DFT results

CuGeSiP3 in Cm by PET-OMAD-S (machine-learned potential) -> arithmetic mean of the Voigt and Reuss shear moduli 44.57 GPa, Young's modulus (Voigt–Reuss–Hill average) 115.5 GPa, VRH Poisson's ratio 0.296, isotropic aggregate VP 6.289 km/s, transverse elastic wave velocity in the polycrystal 3.386 km/s, θD from elastic constants 427.0 K
Ga4AlN3P2 in C2 by PET-OMat-S (machine-learned potential) -> arithmetic mean of the Voigt and Reuss shear moduli 73.82 GPa, Young's modulus (Voigt–Reuss–Hill average) 183.0 GPa, VRH Poisson's ratio 0.239, calculated Vickers hardness (empirical relation) 11.15 GPa, isotropic aggregate VP 6.828 km/s, transverse elastic wave velocity in the polycrystal 3.997 km/s
Fe6SiSnGe in P-6 by PET-OMat-S (machine-learned potential) -> arithmetic mean of the Voigt and Reuss shear moduli 36.84 GPa, Young's modulus (Voigt–Reuss–Hill average) 100.6 GPa, highest zone-center phonon frequency of the computed cell 411.0 1/cm, enthalpy of mixing ΔH_mix from the P-62m end members Fe6SiGe2 and Fe6SiSn2 13.38 meV per atom, VRH Poisson's ratio 0.366, isotropic aggregate VP 4.751 km/s
CdZn4Se4Te in Imm2 by MACE-MPA-0+D3(BJ) (machine-learned potential) -> arithmetic mean of the Voigt and Reuss shear moduli 18.98 GPa, Young's modulus (Voigt–Reuss–Hill average) 51.21 GPa, VRH Poisson's ratio 0.349, isotropic aggregate VP 3.882 km/s, transverse elastic wave velocity in the polycrystal 1.869 km/s, θD from elastic constants 214.0 K
CoPtNi2 in I4/mmm by EAM (force field) -> arithmetic mean of the Voigt and Reuss shear moduli 62.80 GPa, Young's modulus (Voigt–Reuss–Hill average) 170.9 GPa, C11 250.9 GPa, C12 181.4 GPa, C13 183.0 GPa, C33 243.8 GPa
Hg2Zn3SeTe4 in R3m by Stillinger-Weber (force field) -> arithmetic mean of the Voigt and Reuss shear moduli 18.71 GPa, Young's modulus (Voigt–Reuss–Hill average) 49.90 GPa, C11 77.01 GPa, C12 37.66 GPa, C13 35.39 GPa, C33 79.69 GPa
AgCu2Al4 in I4mm by PET-MAD-S 1.6 (machine-learned potential) -> arithmetic mean of the Voigt and Reuss shear moduli 27.02 GPa, Young's modulus (Voigt–Reuss–Hill average) 74.21 GPa, C11 160.1 GPa, C12 66.04 GPa, C13 73.64 GPa, C33 133.1 GPa
Fe2HfF8 in I-42m by PET-OMat-S (machine-learned potential) -> arithmetic mean of the Voigt and Reuss shear moduli 30.05 GPa, Young's modulus (Voigt–Reuss–Hill average) 82.35 GPa, C11 134.1 GPa, C12 84.67 GPa, C13 85.37 GPa, C33 181.9 GPa
Rb3Li2I5 in Immm by PET-OMAD-S (machine-learned potential) -> arithmetic mean of the Voigt and Reuss shear moduli 7.00 GPa, Young's modulus (Voigt–Reuss–Hill average) 17.92 GPa, VRH Poisson's ratio 0.280, isotropic aggregate VP 2.368 km/s, transverse elastic wave velocity in the polycrystal 1.310 km/s, θD from elastic constants 130.6 K
Mg2ZnO3 in C2/c by MACE-MPA-0 (machine-learned potential) -> arithmetic mean of the Voigt and Reuss shear moduli 93.27 GPa, Young's modulus (Voigt–Reuss–Hill average) 233.6 GPa, VRH Poisson's ratio 0.252, isotropic aggregate VP 7.848 km/s, transverse elastic wave velocity in the polycrystal 4.517 km/s, θD from elastic constants 697.7 K
Zn3Cd3S4Se2 in P1 by Stillinger-Weber (force field) -> arithmetic mean of the Voigt and Reuss shear moduli 35.84 GPa, Young's modulus (Voigt–Reuss–Hill average) 91.88 GPa, highest zone-center phonon frequency of the computed cell 429.8 1/cm, VRH Poisson's ratio 0.282, isotropic aggregate VP 4.911 km/s, transverse elastic wave velocity in the polycrystal 2.707 km/s
YbAuIn2 in Cmcm by r2SCAN meta-GGA -> arithmetic mean of the Voigt and Reuss shear moduli 34.98 GPa, Young's modulus (Voigt–Reuss–Hill average) 90.11 GPa, VRH Poisson's ratio 0.288, isotropic aggregate VP 3.307 km/s, transverse elastic wave velocity in the polycrystal 1.805 km/s, θD from elastic constants 210.2 K
BaZnSeS in P2/m by DFT (PBEsol) -> arithmetic mean of the Voigt and Reuss shear moduli 14.14 GPa, Young's modulus (Voigt–Reuss–Hill average) 36.24 GPa, enthalpy of mixing ΔH_mix from the P42/m end members BaZnSe2 and BaZnS2 -0.323 meV per atom, VRH Poisson's ratio 0.282, isotropic aggregate VP 3.385 km/s, transverse elastic wave velocity in the polycrystal 1.865 km/s
ScHfIr2 in I4/mmm by PET-OMAD-S (machine-learned potential) -> arithmetic mean of the Voigt and Reuss shear moduli 70.36 GPa, Young's modulus (Voigt–Reuss–Hill average) 187.6 GPa, C11 270.0 GPa, C12 113.2 GPa, C13 166.8 GPa, C33 258.3 GPa
Cu2SnS3 in Cmc21 by PET-MAD-S 1.6 (machine-learned potential) -> arithmetic mean of the Voigt and Reuss shear moduli 27.02 GPa, Young's modulus (Voigt–Reuss–Hill average) 72.02 GPa, VRH Poisson's ratio 0.333, isotropic aggregate VP 4.775 km/s, transverse elastic wave velocity in the polycrystal 2.390 km/s, θD from elastic constants 294.0 K [measured: Cu2SnS3 (phase not stated): longitudinal speed of sound = 4.95 km/s (298 K, ultrasonic), Debye temperature = 214 K]
MgRh5Zn4 in P4/mmm by PET-OMAD-S (machine-learned potential) -> arithmetic mean of the Voigt and Reuss shear moduli 77.52 GPa, Young's modulus (Voigt–Reuss–Hill average) 201.9 GPa, C11 235.5 GPa, C12 139.1 GPa, C13 138.0 GPa, C33 229.5 GPa
HfTiZrNi4Si4 in Imm2 by PET-OMat-S (machine-learned potential) -> arithmetic mean of the Voigt and Reuss shear moduli 101.5 GPa, Young's modulus (Voigt–Reuss–Hill average) 253.8 GPa, highest zone-center phonon frequency of the computed cell 417.9 1/cm, enthalpy of mixing ΔH_mix from the Immm end members Hf2ZrNi4Si4 and Ti2ZrNi4Si4 4.671 meV per atom, VRH Poisson's ratio 0.250, isotropic aggregate VP 6.465 km/s
HfZrTi3N5 in I4mm by PET-OMAD-S (machine-learned potential) -> arithmetic mean of the Voigt and Reuss shear moduli 151.1 GPa, Young's modulus (Voigt–Reuss–Hill average) 379.8 GPa, C11 459.0 GPa, C12 220.3 GPa, C13 112.0 GPa, C33 538.1 GPa
K2PdF3Br in Amm2 by SevenNet-l3i5 (machine-learned potential) -> arithmetic mean of the Voigt and Reuss shear moduli 7.86 GPa, Young's modulus (Voigt–Reuss–Hill average) 20.38 GPa, VRH Poisson's ratio 0.296, isotropic aggregate VP 2.766 km/s, transverse elastic wave velocity in the polycrystal 1.490 km/s, θD from elastic constants 178.0 K
La3Pt2Ge4 in C2/m by PET-OMat-S (machine-learned potential) -> arithmetic mean of the Voigt and Reuss shear moduli 38.90 GPa, Young's modulus (Voigt–Reuss–Hill average) 100.7 GPa, VRH Poisson's ratio 0.294
In3Al2As4Sb in Imm2 by PET-OMAD-S (machine-learned potential) -> arithmetic mean of the Voigt and Reuss shear moduli 25.84 GPa, Young's modulus (Voigt–Reuss–Hill average) 66.94 GPa, VRH Poisson's ratio 0.295, calculated Vickers hardness (empirical relation) 3.902 GPa, isotropic aggregate VP 4.211 km/s, transverse elastic wave velocity in the polycrystal 2.271 km/s
PdNi3 in P4/mmm by MEAM (force field) -> arithmetic mean of the Voigt and Reuss shear moduli 78.29 GPa, Young's modulus (Voigt–Reuss–Hill average) 206.1 GPa, C11 320.2 GPa, C12 101.3 GPa, C13 151.6 GPa, C33 237.3 GPa
Lu4SO7 in Cm by DFT (PBEsol) -> arithmetic mean of the Voigt and Reuss shear moduli 51.33 GPa, Young's modulus (Voigt–Reuss–Hill average) 136.7 GPa, highest zone-center phonon frequency of the computed cell 838.5 1/cm, enthalpy of mixing ΔH_mix from the C2/m end members LuO2 and LuS2 195.5 meV per atom, VRH Poisson's ratio 0.331, isotropic aggregate VP 4.779 km/s
La2Cu5PdNi4 in Cmmm by MACE-MPA-0 (machine-learned potential) -> arithmetic mean of the Voigt and Reuss shear moduli 44.84 GPa, Young's modulus (Voigt–Reuss–Hill average) 118.3 GPa, highest zone-center phonon frequency of the computed cell 273.0 1/cm, enthalpy of mixing ΔH_mix from the P6/mmm end members LaPd3Ni2 and LaCu3Ni2 -24.00 meV per atom, VRH Poisson's ratio 0.320, isotropic aggregate VP 4.515 km/s